Relaxed structures from a DFT study of interstitial H near the interface of HfO2 on Ga-terminated GaAs(001)

They can include metastable forms and reference structures, such as a clean host or a free molecule. Learned potentials proposed many of the starting structures, and made any amorphous part.

A periodic cell (As40Ga48H3Hf38O87, net moment 1 μB), relaxed in r2SCAN:
216
Lattice="11.3358 0 0 0 11.3358 0 0.2078 -0.655 27.7449" pbc="T T T"
Ga 8.35 0.367 0.217
Ga 3.419 10.823 0.221
Ga 5.539 8.294 0.268
Ga 5.951 2.675 0.428
Ga 11.11 3.04 0.363
Ga 2.535 5.547 0.45
Ga 0.421 8.15 0.57
Ga 8.732 5.563 0.748
As 7.217 9.785 1.514
As 4.36 1.288 1.631
As 9.963 1.38 1.744
As 1.68 9.836 1.736
As 4.224 6.866 1.757
As 1.364 4.072 1.886
As 7.184 4.154 1.922
As 10.143 7.038 1.994
Ga 2.938 2.673 3.149
Ga 5.815 11.171 3.058
Ga 0.126 11.251 3.1
Ga 5.718 5.587 3.234
Ga 2.931 8.348 3.239
Ga 8.6 8.521 3.159
Ga 8.601 2.719 3.291
Ga 0.113 5.551 3.386
As 1.512 1.29 4.578
As 7.158 1.257 4.593
As 4.323 4.122 4.604
As 7.179 7.037 4.566
As 4.375 9.813 4.562
As 10.048 9.87 4.588
As 9.987 4.134 4.71
As 1.546 6.981 4.713
Ga 8.607 -0.095 6.034
Ga 0.101 2.691 6.046
Ga 5.759 2.708 6.011
Ga 8.534 5.584 6.043
Ga 0.082 8.421 6.047
Ga 5.76 8.406 6.016
Ga 2.919 11.193 6.002
Ga 2.958 5.542 6.082
As 4.334 1.293 7.411
As 1.512 4.115 7.443
As 9.979 6.994 7.433
As 7.169 9.821 7.428
As 10.009 1.308 7.477
As 7.144 4.141 7.468
As 4.364 6.986 7.469
As 1.502 9.812 7.478
Ga 2.949 2.715 8.844
Ga 11.395 5.535 8.813
Ga 8.551 8.396 8.848
Ga 0.066 -0.117 8.91
Ga 5.744 -0.105 8.85
Ga 8.584 2.721 8.894
Ga 5.743 5.565 8.91
Ga 2.917 8.38 8.897
As 1.546 1.323 10.269
As 7.147 1.291 10.302
As 4.315 4.128 10.311
As 10.004 4.168 10.3
As 1.479 6.891 10.25
As 7.155 7.015 10.315
As 4.35 9.827 10.3
As 9.911 9.807 10.289
Ga 11.319 8.29 11.564
Ga 2.953 -0.069 11.709
Ga 5.738 2.706 11.713
Ga 0.176 2.778 11.652
Ga 2.854 5.489 11.748
Ga 8.58 5.601 11.702
Ga 8.436 -0.196 11.783
Ga 5.75 8.444 11.758
As 1.472 9.689 12.844
As 10.045 1.329 12.907
As 7.146 4.205 13.121
As 4.297 6.986 13.057
As 4.355 1.346 13.222
As 9.931 7.001 13.167
As 1.49 4.077 13.29
As 7.008 9.792 13.381
Ga 11.146 10.873 14.056
Ga 8.54 2.599 14.258
Ga 2.733 8.292 14.375
Ga 5.544 5.477 14.472
Ga 0.223 5.8 14.484
Ga 3.245 2.965 14.679
Ga 8.665 8.496 14.672
Ga 5.932 0.276 14.791
O 7.495 1.276 14.97
O 9.793 9.949 14.956
O 1.588 6.962 15.052
O 4.274 4.377 15.341
H 3.257 9.251 15.487
O 0.582 -0.164 15.728
O 9.003 2.947 16.057
O 3.13 1.996 16.223
O 5.898 6.102 16.189
O 11.053 5.425 16.275
O 8.182 7.801 16.368
O 10.844 8.081 16.476
O 5.802 0.759 16.626
O 5.41 9.111 16.86
Hf 10.469 10.155 16.939
Hf 1.654 0.885 17.027
Hf 7.807 1.432 17.052
O 0.726 2.729 17.118
Hf 1.324 6.974 17.097
O 8.753 -0.213 17.222
O 3.394 7.235 17.156
Hf 10.366 3.793 17.276
Hf 4.207 5.264 17.261
O 3.34 -0.235 17.385
Hf 6.392 7.594 17.466
O 2.166 5.113 17.567
O 1.58 8.964 17.743
Hf 9.674 7.3 17.881
Hf 3.662 9.197 17.882
Hf 4.527 1.442 18.073
O 11.368 0.254 18.19
O 4.067 3.495 18.295
O 9.213 5.285 18.308
O 9.154 2.316 18.59
O 6.545 1.962 18.691
O 5.308 6.137 18.718
O 10.232 9.123 18.728
Hf 1.928 3.582 18.824
O 0.164 6.91 18.86
O 7.871 7.797 18.908
O 2.402 1.576 18.976
O 11.252 3.872 19.183
O 4.991 8.571 19.387
Hf 0.808 8.952 19.651
O 4.6 0.349 19.775
Hf 10.593 1.086 19.868
O 2.562 7.304 20.037
O 2.675 10.02 19.984
Hf 9.623 4.709 20.192
Hf 7.654 2.123 20.343
O 8.799 0.452 20.469
O 2.289 4.571 20.567
Hf 4.529 6.783 20.556
O 11.413 10.669 20.622
Hf 7.928 8.065 20.846
Hf 2.506 0.532 20.946
O 7.729 4.118 20.862
Hf 4.855 10.002 20.887
O 0.835 1.814 21.062
O 9.758 2.741 21.086
O 9.256 6.543 21.094
O 5.076 4.786 21.288
O 6.767 9.729 21.287
O 6.446 6.854 21.392
O 11.172 5.102 21.521
Hf 1.475 6.386 21.488
O 0.441 8.15 21.509
O 3.63 2.182 21.685
O 9.229 9.384 21.671
O 6.715 1.164 21.884
O 4.364 8.371 22.009
Hf 3.442 4.073 22.199
Hf 8.082 -0.378 22.312
O 4.091 -0.162 22.373
Hf 11.307 3.13 22.419
Hf 6.712 4.986 22.448
O 3.268 6.214 22.421
Hf 11.092 9.879 22.589
O 1.637 10.775 22.569
Hf 10.073 6.337 23.073
O 9.926 0.199 23.156
O 1.687 3.897 23.186
Hf 4.822 1.504 23.368
O 8.019 6.272 23.355
O 9.954 4.263 23.522
O 0.726 6.424 23.518
O 6.426 3.092 23.578
O 10.177 8.343 23.741
Hf 4.222 7.616 23.896
O 0.353 2.041 24.047
O 5.588 5.663 24.056
O 7.729 10.26 24.133
O 3.962 3.43 24.172
Hf 2.539 10.453 24.358
O 3.01 1.145 24.503
O 2.35 8.334 24.497
O 4.43 9.732 24.5
O 6.12 8.002 24.585
O 0.315 10.295 24.703
O 5.95 0.722 24.831
Hf 10.622 0.706 25.117
Hf 1.982 2.959 25.059
O 3.377 6.144 25.243
O 9.207 2.165 25.312
Hf 7.198 2.365 25.344
O 9.688 6.301 25.282
Hf 7.456 6.529 25.321
Hf 6.237 9.851 25.339
Hf 1.434 6.614 25.402
Hf 9.915 4.263 25.546
O 7.816 4.399 25.511
O 0.667 4.577 25.569
Hf 9.933 8.799 25.63
Hf 4.795 4.7 25.7
O 8.049 8.346 26.155
O 9.656 10.682 26.448
O 2.536 -0.624 26.521
O 0.664 1.684 26.491
O 11.482 7.959 26.54
O 5.777 3.074 26.634
O 3.138 3.877 26.644
O 5.895 6.226 26.7
H 1.959 0.123 26.77
O 7.354 0.933 27.175
O 5.067 9.225 27.166
O 10.085 3.713 27.543
H 8.291 5.894 27.452
O 1.792 6.304 27.497

A periodic cell (As40Ga48H3Hf38O87, net moment 1 μB), relaxed in r2SCAN:
216
Lattice="11.3358 0 0 0 11.3358 0 0.2078 -0.655 27.7449" pbc="T T T"
Ga 8.259 0.335 0.186
Ga 5.509 8.315 0.239
Ga 3.363 10.861 0.21
Ga 11.105 3.094 0.344
H 11.076 0.25 0.45
Ga 5.908 2.709 0.447
Ga 2.518 5.554 0.456
Ga 0.407 8.178 0.583
Ga 8.687 5.585 0.778
As 10.22 1.1 1.458
As 7.183 9.776 1.544
As 4.346 1.289 1.658
As 4.227 6.87 1.756
As 1.704 9.806 1.789
As 1.353 4.084 1.909
As 7.177 4.143 1.952
As 10.133 7.044 2.011
Ga 5.799 11.181 3.085
Ga 2.928 2.663 3.162
Ga 5.716 5.594 3.234
Ga 8.6 8.527 3.177
Ga 0.197 11.196 3.195
Ga 8.629 2.696 3.283
Ga 2.94 8.323 3.257
Ga 0.105 5.565 3.411
As 1.525 1.305 4.633
As 7.167 1.256 4.606
As 4.321 4.125 4.606
As 7.177 7.038 4.584
As 4.372 9.806 4.584
As 10.042 9.866 4.626
As 9.986 4.137 4.728
As 1.553 6.978 4.741
Ga 2.945 -0.136 6.033
Ga 5.767 2.713 6.012
Ga 5.769 8.418 6.033
Ga 8.608 -0.085 6.056
Ga 0.104 2.716 6.073
Ga 2.962 5.538 6.097
Ga 8.552 5.599 6.058
Ga 0.09 8.418 6.071
As 4.358 1.302 7.43
As 7.183 9.824 7.445
As 10.023 1.314 7.493
As 1.526 4.122 7.467
As 7.159 4.147 7.474
As 4.374 6.99 7.48
As 9.992 7 7.458
As 1.513 9.82 7.494
Ga 0.082 5.55 8.828
Ga 0.087 -0.104 8.927
Ga 5.77 -0.094 8.86
Ga 2.973 2.725 8.852
Ga 8.604 2.735 8.903
Ga 5.766 5.579 8.918
Ga 2.933 8.387 8.909
Ga 8.571 8.409 8.863
As 1.577 1.332 10.27
As 7.174 1.299 10.305
As 4.339 4.142 10.308
As 10.025 4.182 10.301
As 1.498 6.906 10.263
As 7.18 7.027 10.319
As 4.374 9.835 10.295
As 9.936 9.816 10.297
Ga 0.208 2.792 11.645
Ga 11.349 8.313 11.587
Ga 2.976 -0.067 11.712
Ga 5.773 2.732 11.707
Ga 8.606 5.617 11.711
Ga 8.486 -0.169 11.794
Ga 2.895 5.516 11.753
Ga 5.772 8.453 11.761
As 10.098 1.344 12.907
As 1.506 9.699 12.863
As 7.174 4.224 13.12
As 4.333 6.999 13.071
As 4.385 1.368 13.186
As 9.96 7.013 13.175
As 1.518 4.106 13.265
As 7.059 9.797 13.359
Ga 11.177 10.881 14.073
Ga 8.601 2.638 14.24
Ga 2.772 8.297 14.4
Ga 5.574 5.484 14.492
Ga 0.266 5.826 14.495
Ga 6.001 0.313 14.711
Ga 3.261 2.979 14.653
Ga 8.697 8.498 14.708
O 7.575 1.281 14.905
O 9.821 9.952 14.951
O 1.624 6.98 15.071
O 4.287 4.385 15.32
H 3.315 9.276 15.473
O 0.593 -0.151 15.738
O 9.052 2.976 16.031
O 3.129 2.002 16.17
O 5.936 6.08 16.203
O 11.113 5.424 16.263
O 8.203 7.804 16.383
O 5.843 0.795 16.519
O 10.87 8.092 16.497
O 5.463 9.095 16.818
Hf 1.682 0.896 17.041
Hf 7.846 1.459 17.006
Hf 10.491 10.172 16.953
O 0.769 2.742 17.146
Hf 1.369 6.977 17.134
O 3.438 7.241 17.15
O 8.775 -0.197 17.199
O 3.357 -0.236 17.264
Hf 10.412 3.811 17.282
Hf 4.221 5.242 17.272
Hf 6.396 7.576 17.5
O 2.191 5.12 17.628
O 1.641 8.969 17.76
Hf 3.736 9.237 17.845
Hf 9.701 7.332 17.915
Hf 4.577 1.408 17.994
O 11.387 0.263 18.192
O 4.073 3.475 18.286
O 9.243 5.308 18.293
O 9.198 2.325 18.544
O 6.584 2.048 18.595
O 5.323 6.086 18.723
O 10.289 9.155 18.752
Hf 1.97 3.54 18.867
O 0.183 6.92 18.875
O 7.891 7.82 18.92
O 2.475 1.529 18.975
O 11.26 3.872 19.192
O 4.996 8.493 19.344
O 4.949 0.066 19.392
Hf 0.87 8.968 19.665
Hf 10.585 1.133 19.834
O 2.528 7.335 20.044
O 2.719 10.072 20.013
Hf 9.614 4.717 20.183
Hf 7.651 2.132 20.294
O 8.817 0.456 20.411
O 2.274 4.595 20.577
Hf 4.505 6.766 20.551
O 0.21 10.742 20.663
O 7.706 4.128 20.832
Hf 4.863 10.01 20.803
Hf 7.915 8.059 20.864
O 0.796 1.884 21.035
Hf 2.309 0.44 21.119
O 9.718 2.753 21.071
O 9.259 6.546 21.092
O 5.026 4.764 21.299
O 6.763 9.704 21.285
O 6.431 6.816 21.355
O 11.142 5.095 21.536
Hf 1.438 6.392 21.485
O 0.446 8.183 21.518
O 9.247 9.406 21.622
O 3.49 2.18 21.706
O 6.739 1.186 21.814
O 4.368 8.352 21.967
O 4.123 -0.09 22.187
Hf 3.394 4.066 22.231
Hf 8.063 -0.367 22.262
Hf 11.256 3.133 22.433
Hf 6.671 4.964 22.429
O 3.216 6.222 22.426
Hf 11.067 9.866 22.621
O 1.606 10.767 22.745
Hf 10.03 6.318 23.082
O 9.886 0.194 23.158
O 1.628 3.902 23.215
O 7.971 6.272 23.332
Hf 4.705 1.462 23.393
O 9.904 4.251 23.544
O 0.677 6.434 23.524
O 6.362 3.071 23.573
O 10.099 8.328 23.723
Hf 4.137 7.651 23.854
O 0.335 1.973 23.995
O 5.555 5.644 24.048
O 7.617 10.253 24.049
O 3.905 3.417 24.192
O 4.338 9.776 24.446
O 2.98 1.119 24.512
O 2.278 8.31 24.532
O 6.021 8.001 24.569
Hf 2.404 10.399 24.699
O 5.897 0.725 24.846
O 11.497 10.236 24.78
Hf 10.543 0.72 25.12
Hf 1.91 2.93 25.071
O 3.329 6.137 25.23
O 9.134 2.177 25.305
Hf 7.122 2.373 25.33
O 9.62 6.303 25.287
Hf 7.381 6.539 25.285
Hf 6.157 9.861 25.291
Hf 1.384 6.584 25.418
O 7.754 4.412 25.519
Hf 9.847 4.265 25.57
O 0.602 4.588 25.578
Hf 9.884 8.787 25.619
Hf 4.738 4.706 25.687
O 7.97 8.352 26.123
O 0.529 1.829 26.419
O 9.472 10.682 26.367
O 5.725 3.082 26.649
O 11.415 7.936 26.565
O 2.467 10.621 26.623
O 3.082 3.883 26.655
O 5.844 6.24 26.696
O 7.297 0.948 27.224
O 5.078 9.263 27.179
H 8.236 5.911 27.495
O 1.767 6.312 27.522
O 10.032 3.732 27.581

A periodic cell (As40Ga48H3Hf38O87, charge +1), relaxed in r2SCAN:
216
Lattice="11.3358 0 0 0 11.3358 0 0.2078 -0.655 27.7449" pbc="T T T"
Ga 3.505 10.938 0.122
Ga 8.321 0.376 0.233
Ga 5.598 8.333 0.21
Ga 5.925 2.691 0.412
Ga 11.048 3.05 0.362
Ga 2.488 5.524 0.425
H 0.868 10.836 0.457
Ga 0.349 8.114 0.564
Ga 8.668 5.581 0.748
As 7.223 9.784 1.542
As 1.495 10.021 1.568
As 4.362 1.305 1.662
As 4.235 6.877 1.683
As 9.906 1.407 1.78
As 1.339 4.059 1.886
As 7.139 4.163 1.927
As 10.097 7.021 2.019
Ga 5.826 11.189 3.055
Ga 0.042 -0.048 3.168
Ga 2.898 2.663 3.163
Ga 5.694 5.595 3.234
Ga 8.58 8.52 3.19
Ga 8.556 2.744 3.302
Ga 0.081 5.526 3.376
Ga 3.143 8.125 3.418
As 1.474 1.305 4.61
As 7.135 1.273 4.614
As 4.29 4.131 4.598
As 7.146 7.041 4.584
As 4.347 9.863 4.566
As 10 9.881 4.627
As 9.955 4.142 4.727
As 1.487 6.98 4.727
Ga 2.877 -0.114 6.039
Ga 5.735 2.725 6.019
Ga 5.74 8.418 6.037
Ga 8.575 -0.072 6.064
Ga 0.072 2.715 6.071
Ga 2.938 5.539 6.101
Ga 8.52 5.601 6.062
Ga 0.052 8.456 6.079
As 4.322 1.309 7.418
As 9.965 7.007 7.443
As 7.144 9.838 7.44
As 9.996 1.319 7.495
As 1.488 4.13 7.458
As 7.132 4.151 7.477
As 4.342 6.997 7.477
As 1.486 9.824 7.504
Ga 2.945 2.735 8.849
Ga 11.387 5.561 8.829
Ga 5.734 -0.084 8.863
Ga 11.393 -0.095 8.937
Ga 8.579 2.739 8.911
Ga 5.741 5.583 8.923
Ga 2.908 8.391 8.921
Ga 8.54 8.413 8.856
As 1.554 1.34 10.266
As 7.148 1.301 10.303
As 4.315 4.144 10.304
As 10.002 4.188 10.298
As 1.472 6.908 10.261
As 7.156 7.032 10.315
As 4.35 9.841 10.297
As 9.906 9.817 10.29
Ga 0.185 2.797 11.647
Ga 11.323 8.317 11.585
Ga 2.954 -0.059 11.715
Ga 5.751 2.735 11.71
Ga 8.584 5.622 11.712
Ga 8.46 -0.167 11.797
Ga 2.873 5.517 11.754
Ga 5.753 8.459 11.764
As 10.076 1.344 12.903
As 1.485 9.703 12.855
As 7.156 4.225 13.117
As 4.314 7.001 13.063
As 4.369 1.367 13.188
As 9.942 7.014 13.172
As 1.501 4.105 13.263
As 7.041 9.798 13.363
Ga 11.162 10.886 14.073
Ga 8.583 2.639 14.242
Ga 2.755 8.302 14.394
Ga 5.559 5.49 14.486
Ga 0.251 5.826 14.491
Ga 5.983 0.312 14.724
Ga 3.248 2.979 14.657
Ga 8.687 8.5 14.709
O 7.557 1.283 14.908
O 9.811 9.952 14.95
O 1.611 6.981 15.06
O 4.274 4.387 15.314
H 3.306 9.283 15.461
O 0.589 -0.155 15.733
O 9.046 2.97 16.031
O 3.127 1.991 16.168
O 5.925 6.088 16.194
O 11.107 5.417 16.258
O 8.198 7.803 16.382
O 5.839 0.785 16.534
O 10.861 8.086 16.494
O 5.451 9.095 16.823
Hf 1.684 0.884 17.037
Hf 7.844 1.452 17.009
Hf 10.488 10.167 16.953
O 0.768 2.733 17.14
Hf 1.36 6.973 17.124
O 3.429 7.24 17.145
O 8.771 -0.204 17.2
O 3.364 -0.241 17.288
Hf 10.409 3.802 17.278
Hf 4.218 5.245 17.265
Hf 6.395 7.581 17.495
O 2.187 5.116 17.612
O 1.63 8.968 17.751
Hf 9.697 7.326 17.915
Hf 3.723 9.225 17.858
Hf 4.578 1.41 18.009
O 11.385 0.259 18.188
O 4.073 3.474 18.277
O 9.246 5.3 18.294
O 6.588 2.043 18.601
O 9.198 2.313 18.55
O 5.322 6.092 18.715
Hf 1.968 3.539 18.849
O 10.286 9.149 18.753
O 0.185 6.915 18.872
O 7.89 7.824 18.922
O 2.47 1.526 18.978
O 11.264 3.864 19.187
O 5.016 8.504 19.349
O 4.934 0.116 19.458
Hf 0.868 8.96 19.657
Hf 10.593 1.12 19.84
O 2.544 7.325 20.032
O 2.733 10.055 19.997
Hf 9.626 4.708 20.181
Hf 7.658 2.122 20.296
O 8.822 0.445 20.424
Hf 4.516 6.764 20.542
O 2.278 4.587 20.566
O 0.221 10.729 20.651
O 7.717 4.119 20.829
Hf 4.885 10.006 20.814
Hf 7.929 8.06 20.866
O 0.807 1.866 21.045
Hf 2.34 0.44 21.084
O 9.73 2.745 21.071
O 9.272 6.546 21.086
O 5.037 4.762 21.288
O 6.444 6.814 21.351
O 6.773 9.695 21.354
O 11.156 5.083 21.535
Hf 1.453 6.386 21.473
O 0.457 8.172 21.514
O 9.26 9.406 21.631
O 3.528 2.172 21.682
O 6.752 1.176 21.833
O 4.373 8.345 21.966
O 4.124 -0.109 22.206
Hf 3.4 4.058 22.206
Hf 8.098 -0.364 22.283
Hf 11.266 3.115 22.436
Hf 6.685 4.964 22.41
O 3.229 6.211 22.421
Hf 11.089 9.864 22.615
O 1.624 10.768 22.722
O 9.939 0.215 23.132
Hf 10.048 6.314 23.071
O 1.645 3.881 23.209
O 7.992 6.258 23.321
Hf 4.737 1.464 23.361
O 9.916 4.243 23.536
O 0.697 6.418 23.519
O 6.377 3.081 23.564
O 10.126 8.317 23.726
Hf 4.181 7.635 23.846
O 0.35 1.984 24.03
O 5.574 5.659 24.044
O 7.771 10.279 24.129
O 3.922 3.425 24.179
O 4.387 9.752 24.437
O 3.007 1.125 24.492
O 6.09 8.01 24.52
O 2.311 8.301 24.513
Hf 2.462 10.393 24.633
O 5.933 0.706 24.805
O 11.52 10.231 24.769
Hf 10.57 0.708 25.129
Hf 1.939 2.92 25.061
O 3.352 6.132 25.242
O 9.15 2.159 25.3
Hf 7.145 2.365 25.305
O 9.627 6.286 25.284
Hf 7.414 6.53 25.27
Hf 6.227 9.856 25.268
Hf 1.405 6.586 25.395
O 7.769 4.403 25.52
Hf 9.873 4.254 25.554
O 0.625 4.578 25.581
Hf 9.894 8.803 25.616
Hf 4.76 4.699 25.666
O 7.987 8.353 26.14
O 0.52 1.783 26.465
O 11.415 7.911 26.544
O 9.611 10.678 26.495
O 5.739 3.063 26.628
O 3.107 3.867 26.65
O 2.56 10.633 26.568
O 5.866 6.252 26.688
O 7.312 0.919 27.206
O 5.171 9.288 27.152
H 8.22 5.936 27.498
O 1.769 6.31 27.525
O 10.026 3.736 27.574

A periodic cell (As40Ga48H3Hf38O87, charge -1), relaxed in r2SCAN:
216
Lattice="11.3358 0 0 0 11.3358 0 0.2078 -0.655 27.7449" pbc="T T T"
Ga 8.3 0.376 0.247
Ga 3.443 10.951 0.16
H 0.485 11.271 0.242
Ga 5.504 8.297 0.269
Ga 11.07 3.067 0.396
Ga 5.93 2.699 0.451
Ga 2.549 5.58 0.471
Ga 0.381 8.186 0.582
Ga 8.712 5.602 0.788
As 1.241 10.319 1.242
As 7.195 9.778 1.551
As 4.387 1.289 1.697
As 9.891 1.429 1.759
As 4.166 6.927 1.792
As 1.36 4.086 1.901
As 7.15 4.187 1.946
As 10.162 7.036 2.046
Ga 2.579 8.516 3.039
Ga 0.039 -0.05 3.136
Ga 5.791 11.134 3.134
Ga 2.91 2.66 3.167
Ga 5.663 5.628 3.211
Ga 8.597 8.518 3.182
Ga 8.552 2.745 3.301
Ga 0.138 5.552 3.457
As 4.292 9.731 4.519
As 7.163 1.246 4.622
As 1.497 1.268 4.604
As 4.315 4.117 4.608
As 7.16 7.028 4.581
As 10.051 9.845 4.627
As 9.975 4.119 4.728
As 1.606 6.956 4.756
Ga 5.754 2.698 6.011
Ga 8.538 5.585 6.049
Ga 5.729 8.426 5.994
Ga 2.951 11.161 5.986
Ga 8.611 -0.112 6.055
Ga 0.102 2.684 6.061
Ga 2.94 5.499 6.117
Ga 0.112 8.363 6.052
As 4.337 1.279 7.415
As 7.167 9.803 7.438
As 10.018 1.293 7.496
As 1.512 4.076 7.487
As 7.149 4.133 7.478
As 4.37 6.972 7.474
As 9.981 6.983 7.45
As 1.508 9.803 7.481
Ga 5.76 -0.109 8.843
Ga 0.07 5.529 8.819
Ga 0.088 -0.128 8.919
Ga 2.964 2.687 8.857
Ga 8.598 2.719 8.898
Ga 5.757 5.571 8.915
Ga 2.927 8.372 8.892
Ga 8.56 8.391 8.851
As 1.573 1.302 10.283
As 7.164 1.283 10.301
As 4.332 4.123 10.304
As 10.019 4.165 10.305
As 1.49 6.889 10.255
As 7.177 7.01 10.324
As 4.368 9.819 10.292
As 9.93 9.795 10.293
Ga 0.205 2.775 11.643
Ga 11.344 8.294 11.582
Ga 2.973 -0.093 11.718
Ga 5.769 2.721 11.704
Ga 2.888 5.499 11.743
Ga 8.603 5.602 11.715
Ga 8.48 -0.186 11.783
Ga 5.767 8.439 11.755
As 10.09 1.329 12.905
As 1.499 9.677 12.87
As 7.17 4.21 13.128
As 4.327 6.983 13.064
As 4.383 1.356 13.189
As 9.957 6.999 13.184
As 1.515 4.093 13.269
As 7.054 9.782 13.36
Ga 11.168 10.866 14.071
Ga 8.601 2.625 14.245
Ga 2.774 8.282 14.4
Ga 5.574 5.483 14.494
Ga 0.267 5.814 14.503
Ga 6.005 0.304 14.707
Ga 3.265 2.974 14.654
Ga 8.691 8.487 14.713
O 7.585 1.263 14.915
O 9.815 9.941 14.96
O 1.631 6.963 15.083
O 4.292 4.379 15.327
H 3.329 9.256 15.47
O 0.586 -0.154 15.736
O 9.049 2.966 16.04
O 3.13 2.003 16.176
O 5.929 6.092 16.206
O 11.107 5.417 16.272
O 8.203 7.802 16.398
O 5.84 0.799 16.516
O 10.873 8.086 16.505
O 5.463 9.104 16.842
Hf 1.675 0.895 17.033
Hf 7.845 1.449 17.015
Hf 10.49 10.165 16.957
O 0.77 2.742 17.143
Hf 1.375 6.98 17.143
O 3.348 -0.238 17.247
O 8.771 -0.207 17.209
O 3.445 7.245 17.175
Hf 10.409 3.806 17.289
Hf 4.223 5.242 17.275
Hf 6.389 7.579 17.518
O 2.193 5.117 17.629
O 1.642 8.972 17.762
Hf 9.701 7.326 17.923
Hf 3.737 9.253 17.877
Hf 4.574 1.395 17.987
O 11.381 0.268 18.188
O 4.075 3.468 18.284
O 9.248 5.301 18.307
O 6.579 2.026 18.612
O 9.191 2.316 18.555
O 5.331 6.07 18.728
O 10.289 9.151 18.756
Hf 1.976 3.539 18.868
O 0.187 6.917 18.88
O 7.895 7.818 18.936
O 2.477 1.519 18.974
O 11.265 3.862 19.195
O 4.948 0.006 19.349
O 5.019 8.475 19.355
Hf 0.873 8.965 19.669
Hf 10.591 1.123 19.847
O 2.535 7.335 20.045
O 2.727 10.063 19.997
Hf 9.625 4.708 20.197
Hf 7.657 2.125 20.303
O 8.821 0.449 20.43
O 2.286 4.603 20.568
Hf 4.511 6.753 20.556
O 0.208 10.736 20.651
O 7.717 4.12 20.839
Hf 4.885 9.993 20.812
Hf 7.926 8.048 20.884
O 0.807 1.878 21.041
Hf 2.336 0.451 21.092
O 9.729 2.742 21.077
O 9.276 6.542 21.098
O 5.043 4.758 21.307
O 6.773 9.692 21.336
O 6.437 6.81 21.358
O 11.158 5.082 21.542
Hf 1.445 6.392 21.49
O 0.454 8.182 21.518
O 9.254 9.406 21.639
O 3.526 2.194 21.655
O 6.735 1.169 21.818
O 4.371 8.343 21.961
O 4.133 -0.081 22.16
Hf 3.401 4.065 22.226
Hf 8.085 -0.369 22.294
Hf 6.685 4.957 22.446
O 3.228 6.216 22.425
Hf 11.262 3.117 22.453
Hf 11.08 9.873 22.629
O 1.623 10.766 22.704
Hf 10.044 6.311 23.1
O 9.916 0.199 23.16
O 1.641 3.885 23.212
O 7.98 6.278 23.327
Hf 4.745 1.483 23.354
O 9.905 4.238 23.537
O 0.696 6.437 23.522
O 6.387 3.066 23.562
O 10.122 8.329 23.732
Hf 4.168 7.639 23.861
O 0.34 1.983 24.032
O 5.572 5.646 24.056
O 7.69 10.274 24.111
O 3.931 3.434 24.182
O 2.987 1.154 24.412
O 4.389 9.762 24.382
O 2.315 8.316 24.544
O 6.058 8.002 24.566
Hf 2.462 10.41 24.626
O 5.899 0.72 24.817
O 0.203 10.249 24.777
Hf 1.94 2.926 25.075
Hf 10.578 0.717 25.173
O 3.353 6.144 25.238
O 9.144 2.157 25.311
Hf 7.133 2.357 25.34
O 9.622 6.268 25.269
Hf 7.406 6.532 25.297
Hf 6.174 9.861 25.297
Hf 1.399 6.576 25.425
O 7.763 4.393 25.518
Hf 9.862 4.244 25.574
O 0.617 4.584 25.567
Hf 9.896 8.811 25.627
Hf 4.753 4.712 25.706
O 8.004 8.344 26.127
O 2.704 -0.528 26.488
O 0.522 1.813 26.465
O 11.399 7.877 26.509
O 9.568 10.688 26.468
O 5.728 3.068 26.647
O 3.086 3.892 26.649
O 5.867 6.239 26.694
O 7.297 0.93 27.196
O 5.108 9.259 27.165
H 8.265 5.927 27.495
O 1.776 6.341 27.535
O 10.044 3.749 27.578
